Relaxed structures from a DFT study of these cases:
- a Si dangling bond (backed by three Si) with Sb in place of the Si near the interface of Si2N2O on Si(001)
- a Si dangling bond (backed by three Si) near the interface of Si2N2O on Si(001)

They can include metastable forms and reference structures, such as a clean host or a free molecule. Learned potentials proposed many of the starting structures, and made any amorphous part.

A periodic cell (H7N50O25SbSi160), relaxed in r2SCAN:
243
Lattice="11.5491 0 0 0 11.5491 0 -0.0578 0.2343 28.0609" pbc="T T T"
O 7.331 7.449 0.085
N 11.321 0.228 0.175
N 3.499 3.328 0.359
Sb 10.365 7.839 0.623
Si 9.484 3.913 0.727
Si 6.536 11.486 0.674
Si 1.378 0.335 0.895
Si 5.097 3.697 0.922
Si 5.883 7.627 0.864
Si 1.436 7.77 0.906
Si 9.693 0.117 0.996
Si 2.074 4.018 1.14
Si 1.911 9.815 2.04
Si 5.814 1.811 2.107
Si 9.608 5.84 2.119
Si 5.963 9.643 2.097
Si 5.573 5.708 2.188
Si 9.527 2.073 2.256
Si 9.749 9.721 2.292
Si 1.67 2.085 2.415
Si 1.923 5.973 2.366
Si 3.903 9.761 3.384
Si 3.808 1.917 3.487
Si 7.625 5.809 3.46
Si 7.623 1.991 3.593
Si 11.475 5.776 3.599
Si 7.773 9.623 3.584
Si 0.103 9.742 3.614
Si 11.361 2.042 3.747
Si 3.821 5.923 3.699
Si 3.833 0.048 4.891
Si 3.833 3.877 4.876
Si 7.665 3.933 4.907
Si 7.678 7.703 4.92
Si 11.532 7.763 4.916
Si 3.865 7.896 4.917
Si 7.695 11.588 4.919
Si 11.518 0.072 5.014
Si 11.482 3.948 5.052
Si 1.93 0.073 6.3
Si 5.757 0.065 6.266
Si 1.93 3.892 6.278
Si 5.74 3.935 6.259
Si 9.544 3.936 6.337
Si 9.604 7.749 6.299
Si 1.922 7.785 6.273
Si 5.765 7.803 6.305
Si 9.582 11.595 6.335
Si 5.761 2.01 7.62
Si 1.94 5.827 7.614
Si 5.734 5.842 7.642
Si 1.926 1.996 7.658
Si 9.583 1.995 7.667
Si 9.587 5.84 7.691
Si 1.899 9.698 7.658
Si 5.761 9.725 7.668
Si 9.576 9.676 7.686
Si -0.018 2 8.998
Si 3.848 2.023 9.002
Si 7.66 2.006 9.018
Si 0.012 5.8 8.984
Si 3.822 5.819 9.019
Si 7.651 5.834 9.03
Si -0.019 9.691 9.022
Si 3.829 9.715 9.024
Si 7.658 9.721 9.057
Si 0.006 7.722 10.323
Si 3.826 7.755 10.336
Si -0.017 0.093 10.365
Si 3.838 0.126 10.371
Si 7.662 0.118 10.411
Si -0.003 3.899 10.4
Si 3.819 3.906 10.422
Si 7.664 3.902 10.416
Si 7.645 7.764 10.361
Si 9.615 7.728 11.638
Si 9.616 0.106 11.73
Si 1.913 0.165 11.725
Si 5.722 7.725 11.712
Si 1.918 7.759 11.697
Si 5.729 0.127 11.776
Si 1.895 3.899 11.818
Si 5.737 3.882 11.796
Si 9.614 3.894 11.765
Si 9.627 9.655 12.948
Si 1.907 9.743 12.955
Si 5.698 9.676 12.99
Si 5.75 5.815 13.12
Si 1.923 5.872 13.118
Si 9.577 5.86 13.06
Si 9.659 1.982 13.18
Si 1.89 1.997 13.264
Si 5.723 2.011 13.259
Si 7.671 9.542 14.208
Si 3.774 9.7 14.34
Si 0.001 9.826 14.28
Si 11.494 5.992 14.391
Si 7.737 1.938 14.53
Si 3.853 5.802 14.512
Si 7.681 5.776 14.473
Si 3.79 1.987 14.71
Si 11.518 2.041 14.693
Si 7.662 11.367 15.595
Si 7.602 7.749 15.735
Si 3.778 7.805 15.72
Si -0.019 7.998 15.667
Si 7.824 3.887 15.907
Si 0.001 4.19 15.851
Si 3.798 11.444 15.911
Si 11.439 11.495 15.941
Si 3.807 4.004 16.089
Si 9.561 8.221 16.91
Si 5.848 10.693 16.895
Si 1.855 7.869 17.081
Si 5.652 8.178 17.061
Si 5.898 3.671 17.225
Si 9.368 11.119 17.169
Si 9.74 4.418 17.326
Si 1.798 4.646 17.328
Si 1.827 11.109 17.255
O 9.291 1.009 18.002
N 1.686 6.306 18.029
N 1.904 9.449 17.978
N 9.105 9.59 18.055
N 6.087 2.195 18.262
H 10.084 3.349 18.288
O 5.317 7.269 18.43
O 1.49 3.51 18.493
Si 9.77 6.582 18.466
N 1.93 0.665 18.6
N 6.31 4.695 18.622
Si 6.158 0.497 18.724
N 8.26 7.154 19.093
Si 1.726 2.208 19.42
Si 5.502 5.978 19.42
Si 8.853 1.46 19.485
Si 6.644 3.266 19.504
Si 8.3 8.849 19.48
N 11.019 7.048 19.648
N 4.858 11.214 19.602
Si 3.316 0.346 19.706
Si 1.113 6.558 19.682
Si 1.653 9.458 19.682
N 7.501 0.477 19.874
H 7.913 6.673 19.918
O 6.815 9.386 19.929
N 3.372 2.054 19.961
N 8.244 3.018 19.966
N 4.107 5.137 19.993
O 0.075 9.659 20.028
N 2.104 7.913 20.337
O 10.125 1.168 20.446
N 2.517 10.634 20.601
Si 4.118 3.413 20.661
Si 10.845 8.405 20.725
Si 5.511 10.011 20.745
O 5.711 3.122 20.843
N 1.335 5.313 20.781
O 6.272 6.474 20.825
N 0.807 2.489 20.939
N 9.226 8.789 20.947
Si 2.996 5.472 21.238
N 4.726 8.588 21.428
Si 7.493 0.336 21.591
Si 10.846 2.067 21.593
Si 8.432 3.267 21.682
O 10.044 3.496 21.788
Si 1.337 3.903 21.786
Si 3.074 8.129 21.804
N 3.055 3.878 21.874
N 6.025 11.134 21.986
H 7.689 4.439 22.121
Si 5.908 7.449 22.101
O -0.023 8.204 22.191
Si 2.416 10.781 22.275
N 8.711 10.978 22.342
N 8.035 1.772 22.488
N 3.049 6.581 22.512
Si 8.681 9.294 22.487
N 7.163 8.477 22.747
O 3.608 11.731 22.718
O 1.068 11.422 22.843
N 2.588 9.26 22.98
Si 5.129 0.324 23.216
N 10.748 1.424 23.217
Si 9.133 0.719 23.411
N 5.165 2.035 23.38
H 6.043 2.534 23.417
N 0.804 4.263 23.438
N 5.378 6.374 23.448
H 6.772 8.822 23.625
O 7.941 6.048 23.841
Si 11.099 8.079 23.752
Si 0.807 1.082 23.893
N 10.532 6.501 23.934
N 9.73 9.127 23.922
N 2.194 2.121 23.96
Si 3.774 5.967 23.98
Si 3.869 2.603 24.299
N 3.491 4.31 24.44
Si 11.318 5.107 24.429
Si 6.523 5.964 24.597
Si 2.2 9.363 24.637
Si 1.885 3.675 24.67
Si 9.202 5.939 24.805
N 0.884 8.221 24.85
N 5.403 11.356 24.813
N 8.516 11.573 24.908
N 9.872 4.354 25.016
H 1.792 10.7 24.95
H 5.218 10.409 25.118
O 6.547 4.469 25.226
Si 9.196 10.038 25.284
N 3.217 6.784 25.395
O 0.559 0.712 25.456
O 6.421 7.122 25.748
O 3.475 9.298 25.716
N 0.672 5.541 25.878
Si 1.524 6.987 25.876
N 4.12 2.072 25.969
Si 5.411 0.97 26.071
N 6.854 1.956 26.147
O 8.056 9.199 26.104
O 8.892 6.681 26.216
N 9.788 1.746 26.332
N 1.623 3.242 26.338
O 10.403 10.495 26.286
Si 8.251 0.986 26.372
Si 9.755 3.442 26.45
Si 10.97 0.482 26.549
Si 6.868 3.625 26.6
Si 7.684 7.707 26.588
Si 3.576 7.946 26.627
Si 2.934 2.432 27.144
Si 0.791 4.425 27.261
N 8.361 3.887 27.368
N 2.03 7.672 27.386
O 5.442 11.653 27.46
O 5.773 4.24 27.578
N 10.778 3.998 27.701
O 4.727 8.045 27.72
O 2.399 1.012 27.787
N 8.137 0.291 28.009

A periodic cell (H7N50O25SbSi160, charge +1, net moment 1 μB), relaxed in r2SCAN:
243
Lattice="11.5491 0 0 0 11.5491 0 -0.0578 0.2343 28.0609" pbc="T T T"
O 7.334 7.453 0.084
N 11.322 0.231 0.177
N 3.498 3.33 0.36
Sb 10.365 7.841 0.624
Si 9.485 3.914 0.721
Si 6.54 11.489 0.669
Si 1.379 0.338 0.892
Si 5.096 3.697 0.92
Si 5.886 7.629 0.86
Si 1.441 7.772 0.901
Si 9.696 0.119 0.992
Si 2.073 4.022 1.136
Si 1.912 9.816 2.043
Si 5.814 1.812 2.113
Si 9.61 5.841 2.121
Si 5.963 9.645 2.098
Si 5.578 5.71 2.19
Si 9.529 2.078 2.259
Si 9.752 9.72 2.294
Si 1.675 2.09 2.418
Si 1.926 5.976 2.366
Si 3.905 9.764 3.383
Si 3.809 1.916 3.49
Si 7.628 5.81 3.46
Si 7.625 1.992 3.594
Si 11.477 5.781 3.597
Si 7.774 9.627 3.581
Si 0.106 9.747 3.615
Si 11.364 2.043 3.748
Si 3.825 5.924 3.698
Si 3.836 0.048 4.896
Si 3.835 3.879 4.881
Si 7.666 3.936 4.911
Si 7.681 7.705 4.92
Si 11.533 7.766 4.919
Si 3.865 7.898 4.918
Si 7.697 11.588 4.923
Si 11.522 0.074 5.019
Si 11.485 3.952 5.054
Si 1.933 0.075 6.303
Si 5.759 0.067 6.268
Si 1.932 3.893 6.281
Si 5.743 3.934 6.263
Si 9.546 3.937 6.338
Si 1.924 7.788 6.273
Si 5.767 7.805 6.302
Si 9.605 7.753 6.298
Si 9.584 11.597 6.336
Si 5.762 2.01 7.624
Si 1.94 5.831 7.616
Si 5.736 5.846 7.642
Si 1.928 1.996 7.662
Si 9.586 1.997 7.669
Si 9.589 5.844 7.691
Si 1.902 9.699 7.659
Si 5.764 9.726 7.669
Si 9.579 9.678 7.687
Si -0.016 2.003 8.999
Si 3.851 2.025 9.005
Si 7.663 2.008 9.019
Si 0.012 5.802 8.983
Si 3.825 5.82 9.018
Si 7.652 5.834 9.028
Si -0.017 9.693 9.021
Si 3.833 9.717 9.023
Si 7.662 9.723 9.056
Si 0.007 7.725 10.32
Si 3.829 7.758 10.334
Si -0.015 0.095 10.363
Si 3.839 0.124 10.37
Si 7.664 0.118 10.409
Si -0.003 3.902 10.398
Si 3.82 3.908 10.421
Si 7.665 3.905 10.415
Si 7.649 7.767 10.358
Si 9.618 7.728 11.637
Si 9.619 0.107 11.729
Si 1.915 0.168 11.723
Si 5.727 7.724 11.71
Si 1.919 7.761 11.692
Si 5.732 0.13 11.775
Si 1.896 3.902 11.815
Si 5.738 3.884 11.795
Si 9.617 3.895 11.763
Si 1.908 9.745 12.948
Si 9.628 9.656 12.945
Si 5.701 9.677 12.987
Si 5.753 5.817 13.117
Si 1.925 5.874 13.112
Si 9.577 5.86 13.058
Si 9.659 1.985 13.175
Si 1.892 2.001 13.259
Si 5.723 2.011 13.255
Si 7.676 9.54 14.21
Si 3.772 9.701 14.337
Si 0.005 9.829 14.279
Si 11.497 5.994 14.389
Si 7.738 1.94 14.529
Si 3.852 5.805 14.51
Si 7.683 5.774 14.473
Si -0.029 2.045 14.691
Si 3.79 1.992 14.708
Si 7.658 11.37 15.59
Si 7.601 7.747 15.736
Si 3.778 7.807 15.715
Si -0.023 8 15.662
Si 0.001 4.193 15.847
Si 7.825 3.888 15.906
Si 3.8 11.447 15.904
Si 11.437 11.501 15.933
Si 3.808 4.007 16.085
Si 9.561 8.223 16.91
Si 5.846 10.694 16.896
Si 1.855 7.871 17.083
Si 5.65 8.178 17.062
Si 5.897 3.67 17.228
Si 9.368 11.121 17.171
Si 9.741 4.42 17.326
Si 1.799 4.65 17.33
Si 1.824 11.111 17.258
O 9.289 1.011 17.997
N 1.687 6.311 18.025
N 1.901 9.451 17.974
N 9.104 9.591 18.049
N 6.089 2.196 18.259
H 10.091 3.35 18.283
O 5.317 7.268 18.426
O 1.492 3.511 18.488
Si 9.773 6.583 18.469
N 1.931 0.667 18.596
N 6.312 4.696 18.619
Si 6.159 0.499 18.726
N 8.26 7.157 19.086
Si 1.727 2.211 19.419
Si 5.502 5.978 19.42
Si 8.855 1.462 19.485
Si 6.647 3.267 19.504
Si 8.3 8.85 19.481
N 11.021 7.049 19.645
N 4.859 11.214 19.597
Si 3.318 0.348 19.706
Si 1.115 6.561 19.685
Si 1.653 9.46 19.683
N 7.503 0.479 19.871
H 7.91 6.674 19.909
O 6.815 9.388 19.92
N 3.374 2.055 19.956
N 8.248 3.02 19.962
N 4.108 5.137 19.99
O 0.073 9.659 20.02
N 2.106 7.916 20.334
O 10.129 1.168 20.441
N 2.516 10.636 20.599
Si 4.12 3.413 20.66
Si 10.846 8.408 20.724
Si 5.512 10.011 20.744
O 5.713 3.122 20.84
N 1.338 5.313 20.778
O 6.276 6.476 20.821
N 0.81 2.49 20.936
N 9.226 8.789 20.945
Si 2.998 5.472 21.237
N 4.728 8.588 21.425
Si 7.495 0.337 21.59
Si 10.848 2.068 21.59
Si 8.436 3.27 21.681
O 10.048 3.498 21.784
Si 1.339 3.904 21.785
Si 3.077 8.13 21.803
N 3.057 3.878 21.872
N 6.027 11.136 21.982
H 7.692 4.442 22.118
Si 5.91 7.45 22.1
O -0.021 8.208 22.188
Si 2.418 10.782 22.274
N 8.713 10.979 22.34
N 8.039 1.774 22.484
N 3.05 6.582 22.511
Si 8.683 9.296 22.486
N 7.163 8.482 22.743
O 3.611 11.734 22.712
O 1.069 11.421 22.841
N 2.593 9.262 22.979
Si 5.131 0.325 23.213
N 10.751 1.425 23.215
Si 9.137 0.721 23.408
N 5.169 2.036 23.379
H 6.047 2.537 23.411
N 0.806 4.265 23.436
N 5.38 6.375 23.446
H 6.765 8.836 23.614
O 7.943 6.053 23.842
Si 11.102 8.082 23.751
Si 0.809 1.082 23.891
N 10.535 6.504 23.933
N 9.732 9.129 23.921
N 2.197 2.121 23.959
Si 3.776 5.968 23.978
Si 3.872 2.605 24.296
N 3.494 4.311 24.438
Si 11.32 5.109 24.425
Si 6.525 5.967 24.596
Si 2.205 9.367 24.636
Si 1.888 3.675 24.665
Si 9.204 5.943 24.803
N 0.887 8.226 24.849
N 5.405 11.356 24.811
H 1.801 10.705 24.948
N 8.521 11.575 24.907
N 9.874 4.357 25.015
H 5.22 10.409 25.115
O 6.549 4.473 25.227
Si 9.199 10.039 25.284
N 3.219 6.785 25.395
O 0.561 0.713 25.455
O 6.42 7.124 25.749
O 3.479 9.299 25.716
N 0.671 5.546 25.878
Si 1.525 6.99 25.872
N 4.122 2.074 25.967
Si 5.413 0.972 26.067
N 6.857 1.957 26.147
O 8.059 9.203 26.106
O 8.895 6.685 26.217
N 9.79 1.748 26.334
N 1.625 3.244 26.336
O 10.403 10.497 26.292
Si 8.255 0.988 26.367
Si 9.758 3.445 26.447
Si 10.971 0.483 26.546
Si 6.87 3.626 26.597
Si 7.685 7.709 26.585
Si 3.579 7.946 26.624
Si 2.936 2.435 27.139
Si 0.792 4.429 27.255
N 8.363 3.889 27.368
N 2.031 7.674 27.385
O 5.445 11.657 27.46
O 5.777 4.236 27.582
N 10.781 3.999 27.702
O 4.726 8.042 27.724
O 2.402 1.017 27.791
N 8.141 0.294 28.012

A periodic cell (H7N50O25SbSi160, charge +2), relaxed in r2SCAN:
243
Lattice="11.5491 0 0 0 11.5491 0 -0.0578 0.2343 28.0609" pbc="T T T"
O 7.336 7.453 0.085
N 11.321 0.232 0.179
N 3.495 3.331 0.363
Sb 10.362 7.842 0.625
Si 9.484 3.914 0.717
Si 6.542 11.489 0.666
Si 1.377 0.339 0.89
Si 5.091 3.695 0.921
Si 5.888 7.628 0.857
Si 1.443 7.772 0.897
Si 9.697 0.12 0.99
Si 2.07 4.024 1.133
Si 1.912 9.815 2.048
Si 5.812 1.81 2.122
Si 9.61 5.841 2.124
Si 5.962 9.645 2.101
Si 5.582 5.709 2.194
Si 9.529 2.081 2.263
Si 9.755 9.718 2.297
Si 1.678 2.092 2.423
Si 1.928 5.978 2.366
Si 3.905 9.765 3.382
Si 3.81 1.912 3.494
Si 7.63 5.809 3.462
Si 7.627 1.991 3.596
Si 11.478 5.785 3.596
Si 7.774 9.629 3.58
Si 0.108 9.749 3.618
Si 11.366 2.041 3.749
Si 3.827 5.922 3.697
Si 3.839 0.046 4.903
Si 3.835 3.879 4.887
Si 7.666 3.937 4.916
Si 7.684 7.705 4.921
Si 11.534 7.766 4.923
Si 3.866 7.897 4.92
Si 7.7 11.587 4.928
Si 11.526 0.074 5.025
Si 11.488 3.955 5.057
Si 1.937 0.076 6.308
Si 5.762 0.068 6.272
Si 1.934 3.891 6.285
Si 5.745 3.932 6.266
Si 9.548 3.935 6.339
Si 1.925 7.788 6.274
Si 5.77 7.806 6.301
Si 9.606 7.755 6.299
Si 9.587 11.598 6.339
Si 5.764 2.009 7.63
Si 1.94 5.833 7.62
Si 5.739 5.847 7.643
Si 1.93 1.994 7.668
Si 9.589 1.996 7.673
Si 9.591 5.846 7.691
Si 1.906 9.698 7.662
Si 5.768 9.724 7.67
Si 9.583 9.679 7.688
Si -0.014 2.004 9.001
Si 3.854 2.025 9.009
Si 7.665 2.009 9.022
Si 0.012 5.801 8.983
Si 3.829 5.819 9.018
Si 7.654 5.832 9.028
Si -0.015 9.694 9.021
Si 3.837 9.717 9.023
Si 7.665 9.723 9.056
Si 0.009 7.727 10.319
Si 3.832 7.759 10.333
Si -0.012 0.094 10.363
Si 3.841 0.121 10.37
Si 7.667 0.117 10.41
Si -0.002 3.903 10.397
Si 3.821 3.908 10.421
Si 7.666 3.907 10.416
Si 7.653 7.768 10.357
Si 9.62 7.726 11.637
Si 9.622 0.107 11.729
Si 1.918 0.17 11.721
Si 5.731 7.722 11.71
Si 1.92 7.76 11.689
Si 5.736 0.13 11.776
Si 1.896 3.904 11.813
Si 5.739 3.884 11.795
Si 9.619 3.896 11.762
Si 1.909 9.745 12.941
Si 9.629 9.656 12.942
Si 5.704 9.677 12.986
Si 5.755 5.817 13.116
Si 1.925 5.874 13.108
Si 9.577 5.859 13.056
Si 9.659 1.987 13.173
Si 1.893 2.002 13.254
Si 5.723 2.009 13.252
Si 7.681 9.537 14.214
Si 3.771 9.7 14.335
Si 0.01 9.831 14.279
Si 11.499 5.993 14.389
Si 7.739 1.941 14.529
Si 3.851 5.805 14.508
Si 7.685 5.771 14.474
Si -0.028 2.048 14.689
Si 3.789 1.994 14.708
Si 7.654 11.372 15.587
Si 7.598 7.742 15.738
Si 3.777 7.807 15.712
Si -0.027 8 15.659
Si -0.001 4.193 15.845
Si 7.824 3.887 15.907
Si 3.8 11.447 15.899
Si 11.434 11.505 15.926
Si 3.808 4.008 16.081
Si 9.561 8.224 16.911
Si 5.843 10.694 16.897
Si 1.853 7.871 17.086
Si 5.646 8.176 17.064
Si 5.895 3.669 17.232
Si 9.366 11.121 17.175
Si 9.741 4.42 17.329
Si 1.798 4.653 17.333
Si 1.82 11.111 17.261
O 9.285 1.011 17.995
N 1.686 6.313 18.023
N 1.895 9.452 17.97
N 9.1 9.591 18.044
N 6.088 2.196 18.257
H 10.097 3.35 18.283
O 5.315 7.266 18.424
O 1.493 3.511 18.484
Si 9.772 6.582 18.472
N 1.929 0.667 18.593
N 6.311 4.696 18.617
Si 6.158 0.5 18.73
N 8.258 7.157 19.081
Si 1.726 2.212 19.42
Si 5.5 5.977 19.421
Si 8.854 1.462 19.486
Si 6.648 3.267 19.505
Si 8.296 8.848 19.483
N 11.02 7.049 19.644
N 4.857 11.212 19.594
Si 3.317 0.347 19.706
Si 1.114 6.561 19.689
Si 1.649 9.461 19.685
N 7.503 0.478 19.869
H 7.905 6.673 19.902
O 6.811 9.389 19.913
N 3.374 2.055 19.952
N 8.248 3.021 19.96
N 4.106 5.135 19.988
O 0.069 9.659 20.014
N 2.104 7.917 20.332
O 10.13 1.167 20.437
N 2.513 10.637 20.597
Si 4.119 3.411 20.66
Si 10.844 8.409 20.724
Si 5.511 10.008 20.744
O 5.712 3.12 20.838
N 1.337 5.311 20.777
O 6.276 6.475 20.82
N 0.809 2.489 20.934
N 9.223 8.788 20.944
Si 2.998 5.47 21.238
N 4.727 8.586 21.422
Si 7.494 0.337 21.59
Si 10.847 2.067 21.589
Si 8.436 3.271 21.681
O 10.049 3.497 21.781
Si 1.337 3.903 21.785
Si 3.077 8.129 21.803
N 3.056 3.876 21.871
N 6.025 11.135 21.979
H 7.691 4.443 22.117
Si 5.909 7.448 22.1
O -0.021 8.21 22.187
Si 2.417 10.782 22.274
N 8.712 10.978 22.339
N 8.039 1.773 22.481
N 3.048 6.581 22.51
Si 8.681 9.295 22.487
N 7.16 8.484 22.74
O 3.61 11.735 22.709
O 1.068 11.418 22.842
N 2.594 9.262 22.978
Si 5.13 0.324 23.212
N 10.751 1.425 23.214
Si 9.137 0.72 23.405
N 5.17 2.035 23.379
H 6.048 2.536 23.407
N 0.805 4.265 23.437
N 5.378 6.375 23.446
H 6.753 8.852 23.603
O 7.941 6.055 23.843
Si 11.102 8.083 23.75
Si 0.809 1.081 23.889
N 10.534 6.505 23.932
N 9.731 9.129 23.922
N 2.197 2.119 23.959
Si 3.775 5.967 23.978
Si 3.873 2.604 24.293
N 3.493 4.31 24.437
Si 11.319 5.11 24.425
Si 6.523 5.968 24.597
Si 2.208 9.367 24.635
Si 1.888 3.673 24.662
Si 9.203 5.946 24.803
N 0.888 8.228 24.848
N 5.405 11.355 24.81
N 8.522 11.575 24.907
N 9.872 4.359 25.016
H 1.808 10.707 24.951
H 5.216 10.408 25.115
O 6.546 4.475 25.23
Si 9.199 10.038 25.284
N 3.217 6.78 25.397
O 0.561 0.712 25.455
O 3.483 9.296 25.714
O 6.417 7.125 25.751
N 0.666 5.549 25.881
Si 1.524 6.991 25.87
N 4.122 2.074 25.967
Si 5.412 0.971 26.064
N 6.857 1.956 26.149
O 8.059 9.205 26.11
O 8.895 6.687 26.218
N 9.79 1.748 26.338
N 1.624 3.246 26.335
O 10.4 10.497 26.298
Si 8.255 0.989 26.363
Si 9.757 3.445 26.446
Si 10.97 0.483 26.543
Si 6.869 3.626 26.596
Si 7.684 7.71 26.583
Si 3.581 7.944 26.622
Si 2.935 2.436 27.135
Si 0.79 4.43 27.252
N 8.362 3.889 27.369
N 2.031 7.677 27.384
O 5.444 11.659 27.462
O 5.777 4.23 27.587
N 10.781 3.997 27.704
O 4.723 8.038 27.728
O 2.402 1.021 27.795
N 8.142 0.296 28.016

A periodic cell (H7N50O25SbSi160), relaxed in HSE06:
243
Lattice="11.5491 0 0 0 11.5491 0 -0.0578 0.2343 28.0609" pbc="T T T"
O 7.321 7.466 0.078
N 11.322 0.225 0.171
N 3.504 3.32 0.368
Sb 10.355 7.835 0.645
Si 9.497 3.911 0.735
Si 6.544 11.5 0.676
Si 1.377 0.332 0.893
Si 5.097 3.691 0.94
Si 5.875 7.632 0.858
Si 1.425 7.763 0.903
Si 9.698 0.12 0.989
Si 2.081 4.012 1.142
Si 1.902 9.81 2.04
Si 5.818 1.809 2.126
Si 9.611 5.838 2.131
Si 5.96 9.65 2.093
Si 5.572 5.713 2.191
Si 9.533 2.071 2.26
Si 9.748 9.726 2.295
Si 1.672 2.081 2.416
Si 1.921 5.971 2.366
Si 3.899 9.763 3.381
Si 3.807 1.914 3.492
Si 7.623 5.81 3.464
Si 7.63 1.993 3.602
Si 11.477 5.775 3.604
Si 7.769 9.625 3.583
Si 0.101 9.742 3.617
Si 3.819 5.927 3.701
Si 11.364 2.042 3.752
Si 3.829 0.046 4.894
Si 3.833 3.878 4.875
Si 7.666 3.936 4.912
Si 7.677 7.705 4.92
Si 11.53 7.763 4.917
Si 3.861 7.9 4.917
Si 7.695 11.587 4.922
Si 11.519 0.072 5.017
Si 11.484 3.947 5.057
Si 1.928 0.073 6.304
Si 5.755 0.065 6.266
Si 1.932 3.892 6.28
Si 5.738 3.935 6.26
Si 9.545 3.938 6.341
Si 1.92 7.788 6.274
Si 5.763 7.804 6.305
Si 9.602 7.75 6.3
Si 9.582 11.594 6.337
Si 5.758 2.01 7.62
Si 1.939 5.828 7.614
Si 5.732 5.843 7.642
Si 1.925 1.997 7.66
Si 9.582 1.996 7.668
Si 9.586 5.842 7.693
Si 1.897 9.699 7.66
Si 5.76 9.725 7.669
Si 9.575 9.676 7.687
Si 3.846 2.024 9.003
Si 7.658 2.007 9.018
Si 11.529 2.001 8.999
Si 0.011 5.801 8.983
Si 3.82 5.82 9.019
Si 7.648 5.834 9.03
Si 3.827 9.716 9.024
Si 11.528 9.691 9.023
Si 7.657 9.722 9.057
Si 0.005 7.722 10.323
Si 3.824 7.757 10.335
Si -0.019 0.094 10.365
Si 3.835 0.126 10.371
Si 7.659 0.119 10.411
Si -0.006 3.9 10.399
Si 3.816 3.907 10.422
Si 7.661 3.903 10.416
Si 7.643 7.765 10.361
Si 9.613 7.728 11.636
Si 9.613 0.106 11.729
Si 1.91 0.165 11.724
Si 5.719 7.728 11.71
Si 1.916 7.759 11.696
Si 5.727 0.13 11.775
Si 1.892 3.899 11.818
Si 5.733 3.883 11.794
Si 9.612 3.894 11.765
Si 9.626 9.655 12.947
Si 1.905 9.743 12.953
Si 5.695 9.678 12.989
Si 5.745 5.819 13.115
Si 1.92 5.873 13.117
Si 9.574 5.861 13.059
Si 9.656 1.982 13.178
Si 1.887 1.996 13.262
Si 5.719 2.012 13.256
Si 7.669 9.545 14.203
Si 3.771 9.698 14.339
Si 0.001 9.827 14.279
Si 11.492 5.994 14.391
Si 7.733 1.942 14.526
Si 3.85 5.803 14.509
Si 7.675 5.782 14.466
Si 3.787 1.985 14.708
Si 11.514 2.039 14.692
Si 7.658 11.369 15.592
Si 3.773 7.805 15.72
Si 7.599 7.755 15.729
Si -0.023 8.001 15.667
Si -0.003 4.191 15.848
Si 7.815 3.895 15.898
Si 3.795 11.439 15.91
Si 11.438 11.492 15.942
Si 3.804 4.003 16.081
Si 9.553 8.229 16.908
Si 5.845 10.687 16.894
Si 1.85 7.867 17.084
Si 5.651 8.174 17.055
Si 5.894 3.664 17.225
Si 9.364 11.12 17.164
Si 9.728 4.43 17.311
Si 1.796 4.643 17.326
Si 1.827 11.103 17.262
O 9.289 1.002 18.006
N 1.684 6.303 18.026
N 1.903 9.445 17.982
N 9.103 9.594 18.048
N 6.086 2.19 18.258
H 10.049 3.359 18.275
O 5.325 7.254 18.416
O 1.497 3.497 18.482
Si 9.77 6.591 18.46
N 1.938 0.657 18.607
N 6.306 4.684 18.62
Si 6.157 0.494 18.724
N 8.263 7.163 19.088
Si 1.731 2.206 19.421
Si 5.501 5.97 19.414
Si 8.849 1.456 19.486
Si 6.641 3.256 19.502
Si 8.304 8.856 19.474
N 11.021 7.045 19.641
N 4.861 11.213 19.602
Si 3.319 0.341 19.71
Si 1.115 6.555 19.679
Si 1.66 9.452 19.686
N 7.496 0.48 19.875
H 7.904 6.684 19.906
O 6.821 9.394 19.927
N 3.372 2.049 19.966
N 8.243 3.014 19.961
N 4.108 5.129 19.989
O 0.086 9.651 20.036
N 2.108 7.906 20.335
O 10.122 1.169 20.444
N 2.53 10.624 20.607
Si 4.118 3.413 20.657
Si 10.849 8.399 20.72
Si 5.518 10.016 20.748
O 5.709 3.118 20.839
N 1.341 5.31 20.778
O 6.266 6.473 20.818
N 0.807 2.49 20.934
N 9.232 8.798 20.937
Si 2.998 5.472 21.232
N 4.732 8.593 21.428
Si 7.494 0.337 21.59
Si 10.845 2.067 21.588
Si 8.434 3.259 21.674
O 10.043 3.492 21.781
Si 1.342 3.9 21.787
Si 3.081 8.131 21.797
N 3.058 3.88 21.872
N 6.026 11.139 21.989
H 7.692 4.431 22.116
Si 5.908 7.448 22.096
O -0.035 8.181 22.188
Si 2.422 10.775 22.281
N 8.708 10.977 22.342
N 8.041 1.768 22.483
N 3.067 6.581 22.502
Si 8.684 9.293 22.478
N 7.169 8.471 22.735
O 3.614 11.715 22.742
O 1.081 11.433 22.838
N 2.581 9.251 22.978
Si 5.135 0.323 23.226
N 10.753 1.42 23.208
Si 9.139 0.718 23.404
N 5.163 2.034 23.388
H 6.037 2.538 23.408
N 0.802 4.263 23.435
N 5.384 6.379 23.452
H 6.783 8.808 23.616
Si 11.092 8.071 23.749
O 7.944 6.039 23.85
Si 0.811 1.088 23.888
N 9.731 9.129 23.913
N 2.191 2.134 23.961
Si 3.778 5.97 23.975
N 10.527 6.497 23.951
Si 3.864 2.606 24.3
N 3.49 4.316 24.437
Si 11.316 5.101 24.428
Si 6.528 5.977 24.606
Si 2.188 9.349 24.633
Si 1.885 3.688 24.675
Si 9.2 5.934 24.818
N 0.877 8.207 24.844
N 5.416 11.362 24.823
H 1.758 10.682 24.937
N 8.53 11.583 24.907
N 9.876 4.355 25.028
H 5.205 10.425 25.135
O 6.549 4.496 25.259
Si 9.205 10.045 25.277
O 0.559 0.712 25.448
N 3.215 6.794 25.386
O 6.43 7.149 25.738
O 3.455 9.302 25.72
N 0.695 5.518 25.865
Si 1.525 6.978 25.867
N 4.122 2.078 25.968
Si 5.422 0.988 26.069
N 6.867 1.967 26.145
O 8.075 9.204 26.102
O 8.886 6.68 26.224
N 9.796 1.749 26.335
N 1.632 3.236 26.341
O 10.409 10.498 26.28
Si 8.26 0.992 26.373
Si 10.973 0.482 26.544
Si 9.764 3.442 26.46
Si 6.88 3.631 26.614
Si 7.69 7.719 26.587
Si 3.563 7.949 26.626
Si 2.939 2.43 27.148
Si 0.802 4.417 27.26
N 8.375 3.885 27.381
N 2.018 7.662 27.381
O 5.452 11.681 27.464
O 5.792 4.222 27.609
N 10.789 4.001 27.706
O 4.711 8.035 27.721
O 2.4 1.013 27.793
N 8.142 0.301 28.009
